{"formula": "reaction Rh(CH2CHCH2)(CO)2(g) + 1/2 H2(g) → Rh(s) + CH3CHCH2(g) + 2 CO(g)", "xc": "optB88-vdW//rev-vdW-DF2", "remark": "this method missed its lab check, putting depositions too far uphill", "ΔE_elec of reaction [eV]": 0.62, "ΔG_rxn (200 °C, each gas at 1 bar) [eV]": -0.44, "ΔG_rxn (300 °C, each gas at 1 bar) [eV]": -0.66, "ΔG_rxn (400 °C, each gas at 1 bar) [eV]": -0.88}
{"formula": "zinc-blende gallium antimonide", "sg": "F-43m", "case": "P at the Sb position, charge state 0, defect concentration 1×10²⁰ cm⁻³, T = 300 K, within the RTA", "xc": "r²SCAN + T-matrix and Boltzmann transport", "remark": "this method missed its lab check", "ν at 50% cumulative κL [THz]": 1.1, "phonon MFP at 50% thermal conductivity accumulation [nm]": 580}
{"formula": "α-silicon nitride", "case": "Ag at the Si position, Wyckoff position 6c, coordinated by 4 N at an average distance of 1.74 Å, most favourable growth conditions, Δμ_Ag = 0 eV and Δμ_Si = -1.6 eV relative to the elemental phases", "xc": "r²SCAN with HSE06 band edges", "remark": "not converged with the cell's size; not checked against measurements", "formation energy at the VBM for charge state +1 [eV]": 7.94, "formation energy at the VBM for charge state 0 [eV]": 8.67, "formation energy at the VBM for charge state -1 [eV]": 10.33, "formation energy at the VBM for charge state -2 [eV]": 12.81, "defect formation enthalpy with the Fermi energy at midgap [eV]": 6.68}
{"formula": "one Ru atom on free-standing monolayer 1T-HfSe2 with two Se vacancies, one in each face and as close as they can be", "xc": "RPBE on r²SCAN+rVV10 geometries", "remark": "the same calculation in r2SCAN+rVV10 missed its lab check; the empty opening is metastable", "E_ads at the most favorable site, referenced to the isolated atom, positive for binding [eV]": 5.90, "saddle-point energy for passing through, measured from the free-atom limit [eV]": -4.66, "most favorable site energy, adatom on the perfect sheet as reference [eV]": -2.03, "transition-state energy for passing through the sheet, relative to an adatom on the pristine sheet [eV]": -0.79}
{"formula": "F⁺ elimination from OsO2F⁺ in vacuum to yield OsO2", "xc": "ωB97M-V//ωB97X-D3(BJ)", "remark": "not checked against measurements", "0 K dissociation energy [eV]": 12.13}
{"formula": "gaseous RuI2(CO)3", "case": "name: tricarbonyldiiodoruthenium", "xc": "ωB97X-D3(BJ)", "vibrational zero-point energy [eV]": 0.742}
{"formula": "amorphous In2O3", "case": "O atom (bonded to 4 In; 2.68 Å from the defect) at an O vacancy holding one H (charge +1; as H on metal; the missing O was bonded to 4 In; nearest metals In at 1.9 Å, In at 2.2 Å, In at 2.3 Å, In at 2.5 Å and In at 3.7 Å)", "xc": "r²SCAN", "remark": "such values missed their lab check; a learned potential made the glass", "C_Q (e²qQ/h) of ¹⁷O [MHz]": 3.08, "EFG asymmetry parameter η": 0.40}
{"formula": "gaseous GeH(CF3)⁻", "case": "doublet, anion of: hydrido(trifluoromethyl)germanium", "xc": "ωB97X-D3(BJ)", "vibrational zero-point energy [eV]": 0.509, "lowest vibrational frequency in the harmonic approximation [1/cm]": 156, "largest harmonic wavenumber [1/cm]": 1835}
{"formula": "pristine TiN(100) against an amorphous SiO2 surface carrying 4.1 OH groups per nm²", "case": "initial uptake of Mo(C6H6)2 after the inhibitor butanethiol (100 Pa; a layer with a one-molecule gap in each cell wherever it stays), 10 Pa precursor partial pressure", "xc": "transition-state theory on r²SCAN+rVV10 (no better than guessing on published processes)", "remark": "this method missed its lab check on sticking probabilities; first steps on ideal surfaces, not a film's selectivity; one patch of a glass that a learned potential made; the limits are for a further step that takes 1 s or no time; the slab has a lower form; this approach missed its lab check on selectivity; uptake on SiO2 may be too low; uptake on TiN(100) is rough", "lower-bound log₁₀ uptake-rate ratio, TiN(100)/SiO2, at 150 °C": -34.4, "lower-bound log₁₀ uptake-rate ratio, TiN(100)/SiO2, at 250 °C": -27.7, "lower-bound log₁₀ uptake-rate ratio, TiN(100)/SiO2, at 350 °C": -23.2, "log10 of the TiN(100)/SiO2 uptake rate ratio, upper limit, at 150 °C": -31.4, "log10 of the TiN(100)/SiO2 uptake rate ratio, upper limit, at 250 °C": -22.7, "log10 of the TiN(100)/SiO2 uptake rate ratio, upper limit, at 350 °C": -16.8}
{"formula": "wurtzite-type Al0.75Sc0.25N with calcium substituted on 2.08% and hafnium on 2.08% of the cation sites", "case": "fully relaxed Al34Sc12HfCaN48 supercell, one special quasi-random structure", "xc": "r²SCAN+rVV10", "remark": "this method missed its lab check", "thickness-extensional coupling factor squared, k_t² [%]": 15.8}
{"formula": "P42/nmc tetragonal Hf0.5Zr0.5O2, Er on 18.8% of cation sites, compensating O vacancies on 4.69% of O sites", "case": "fully relaxed Hf13Zr13Er6O61 supercell, one special quasi-random structure", "xc": "r²SCAN", "remark": "not checked against measurements; the tetragonal cell is distorted, and is tetragonal only on average; nearer to cubic than to tetragonal", "short lattice constant of the pseudocubic cell [Å]": 5.134, "intermediate pseudocubic lattice constant [Å]": 5.145, "longest edge of the pseudocubic cell [Å]": 5.145}
{"formula": "atomic O adsorbed on fluorinated hexagonal La2O3(0001), with 15.0 F per nm²", "case": "0.83/nm² coverage", "xc": "ωB97M-V//r²SCAN+rVV10", "remark": "not checked against measurements; the clean slab may have lower forms; one of several forms of this termination; the surface is metastable, as it has a lower form; a bond of the surface opens", "energy of adsorption, negative when adsorption is favorable [eV]": -2.82, "energy of adsorption from half an isolated O2 molecule [eV]": -0.14}